Calculated properties

thermal ALD of ZrSi2 on Si-terminated ZrSi2(021) (axes c < a < b) from Zr(N(CH3)2)4, then SiCl4, then H2, doses: 10 Pa for 2 s then 100 Pa for 10 s then 100 Pa for 10 s, with 5 s purges by a mean-field microkinetic model on r2SCAN+rVV10//rev-vdW-DF2 (worse than guessing on published processes) (remark: this model missed its lab check; growth from the precursor alone may be false; the model has no sink for the precursor's carbon, so any that stays limits growth; no growth of ZrSi2, with solid ZrN favoured; that may be false, as this functional puts deposition too far uphill) => net per-cycle Si growth at 200 °C 0.0074 atoms/nm², net per-cycle Zr growth at 200 °C 0.010 atoms/nm²
hydroxylated α-Al2O3(0001) (15.3 bridging OH/nm²), band of the antisymmetric Hf-O stretch of O bonded to two Al and Hf (mixed with the skeletal bend at Al bonded to six O; one mode per cell) at the reacting site before the step O-H* + (O)2HfCl2* → (O)3HfCl* + HCl (earlier: HfCl4 binds at O-H and loses Cl as HCl, then the grafted group loses Cl as HCl to another O-H), 1.4 nm² supercell by r2SCAN+rVV10 => mean length of the bonds involved in the stretch 1.921 Å, axial component of the bond's Cartesian interatomic force constant 21.8 eV/Å²
perovskite SrZrO3 with 1 In for Zr and 1 F for O in 8 formula units, lowest arrangement found, stress-free, space group P1 by r2SCAN+rVV10 (remark: not checked against measurements) => effective coordination number of Zr 6, maximum Zr displacement from the ideal position 0.12 Å, mean distance between indium and its coordinating neighbours 2.139 Å, shortest In bond length 2.104 Å, effective coordination number of In 5.9, maximum In displacement from the ideal position 0.09 Å
AlI3/Al-terminated Al3Ta(110) with an F precoverage of 15.1 nm⁻², 1.4 nm² surface supercell by rev-vdW-DF2 (remark: this method missed its lab check on clean surfaces; the surface itself rearranges; the layer rearranges into a lower form than its reference; it may split as it lands; the layer has a lower arrangement that the search missed; the search may have missed a lower arrangement of the layer; may include a further rebuilding of the surface) => Ead (negative = bound) -0.53 eV
4H-carborundum, C self-interstitial neighboring Si-site As, lowest formation energy configuration for each q by r²SCAN (remark: the spin is unsure; the pair may not be bound; not checked against measurements) => Ω_rel for q = +1 with EF at the valence-band maximum 15.5 Å3, relaxation volume for q = +1, EF at the CBM 15.9 Å3, formation energy shift per percent of tensile biaxial (001) strain, q = +1, at EF = EV -456 meV/%, strain derivative of the defect formation energy for uniaxial stress along [100] (tensile strain positive), charge state +1, EF at the VBM, minimum over defect orientations -234 meV/%, maximum strain derivative of the defect formation energy over orientations, uniaxial tension along [100], charge state +1, Fermi level at the VBM -79 meV/%
polar orthorhombic (Pca21) ZrO2 with Sc on 3.12% of the cation sites and H on 1.56% of the anion sites, stress-free, one quasi-random Zr31ScO63H cell, single domain, axis 1 the long one and 3 along the polarization as counted from fluorite by r²SCAN (remark: not checked against measurements) => 33 component of the piezoelectric strain tensor d -1.7 pm/V, 31 component of the piezoelectric strain tensor d -3.6 pm/V, 32 component of the piezoelectric strain tensor d -3.0 pm/V, 15 component of the piezoelectric strain tensor d -3.6 pm/V, 24 component of the piezoelectric strain tensor d 8.2 pm/V, d33,f of a substrate-clamped film along the c axis -3.65 pm/V
O vacancy with 2 N in place of 2 O beside it near the interface of amorphous HfO2 on monolayer MoS2, 1.1 Å from interface 1 on the amorphous HfO2 side by r2SCAN+rVV10 (remark: one site in one model; a metastable level in HSE06; includes a wider rearrangement of the stack; the same calculation in HSE06 missed its lab check) => (+1/0) charge transition level above the VBM of monolayer MoS2 0.59 eV
α-cristobalite SiO2(101) at a hydroxyl coverage of 4.9 nm⁻² (one OH per silanol Si), reaction Zn-O-H* + SiH(NMe2)3 → Zn-O-SiH(NMe2)2* + HNMe2 (next cycle's ligand exchange; following O-H* + ZnMe2 → O-ZnMe* + CH4 and then O-ZnMe* + H2O → O-Zn(OH)* + CH4; the grafted Zn is bonded to one O and one OH of the surface), 1.63 nm² surface cell by r2SCAN+rVV10 (remark: not checked against measurements; the reference surface relaxed to a lower form) => E(separated products) − E(separated reactants) -0.69 eV, reaction energy at the best site found, after byproduct desorption and relative to the separated reactants -0.96 eV